formula  symmetry  theory  result
SrHf(AsO4)2  #12  r2SCAN  Hf 5d orbital occupancy per atom 1.7; VBM-referenced center of mass of the occupied Hf 5d partial DOS -3.59 eV; As 4s orbital occupancy per atom 0.5; VBM-referenced center of mass of the occupied As 4s partial DOS -8.22 eV; As 4p orbital occupancy per atom 1.2; VBM-referenced center of mass of the occupied As 4p partial DOS -4.56 eV
Sc6RhAl3 intermetallic  #11  r2SCAN  Sc 3d orbital occupancy per atom 1.9; centre of gravity of the occupied Sc 3d states with respect to the Fermi energy -1.61 eV; Rh 4d orbital occupancy per atom 8.4; centre of gravity of the occupied Rh 4d states with respect to the Fermi energy -2.94 eV; Al 3p orbital occupancy per atom 2.6; centre of gravity of the occupied Al 3p states with respect to the Fermi energy -2.32 eV
Cu2Ag7  I4/mmm  r2SCAN  Cu 3d orbital occupancy per atom 9.8; centre of gravity of the occupied Cu 3d states with respect to the Fermi energy -2.52 eV; Ag 4d orbital occupancy per atom 9.9; centre of gravity of the occupied Ag 4d states with respect to the Fermi energy -4.89 eV
potassium zinc indium fluoride KZnInF6  #163  r2SCAN  K 3p orbital occupancy per atom 6.0; VBM-referenced center of mass of the occupied K 3p partial DOS -9.47 eV; Zn 3d orbital occupancy per atom 10; VBM-referenced center of mass of the occupied Zn 3d partial DOS -2.45 eV; In 5s orbital occupancy per atom 0.4; VBM-referenced center of mass of the occupied In 5s partial DOS -4.51 eV